DFT results

Formula  Space group  Theory  Total magnetic moment per atom [μB/atom]
AlSn₂Se₅F  Cm, no. 8  r2SCAN+rVV10  0.00
InHf2TaO8  I-42m  DFT (r2SCAN)  0.00
YOsO₄ (yttrium osmium oxide)  P2₁/c, no. 14  hybrid DFT (HSE06)  0.00
Na2HgO2  I4/mmm  DFT (r2SCAN)  0.00